First-principles data

crystal & case & functional & remark & result \\
\hline
NH2-functionalized (101) face of α-cristobalite SiO2 (4.9 groups/nm²) & band of the symmetric N-H stretch of weakly hydrogen-bonded NH2 bonded to Si (2 modes per cell) at the reacting site after the step N-H* + HfCl4 → N-HfCl3* + HCl, 1.6 nm² cell & HSE06-D3(BJ) & one of several forms of this termination; the product may have lower forms & mean bond distance of the stretching bonds 1.012 Å \\
pristine (-111) facet of m-HfO2 & one impact of a neutral 50 eV Kr atom, incident along the normal, aimed at a point 0.1 Å from the highest Hf atom, on a line that passes 1.69 Å from O at the top and 0.10 Å from Hf 0.9 Å below the top, slab at 0 K, depths below the host's highest atom, negative above it & r²SCAN molecular dynamics & one trajectory, not a mean & potential energy gain after 1.2 fs -0.03 eV; potential energy gain after 7.3 fs -0.05 eV; potential energy gain after 13.3 fs 0.06 eV; potential energy gain after 19.4 fs 1.10 eV; potential energy gain after 25.7 fs 8.81 eV; potential energy gain after 33.2 fs 35.70 eV \\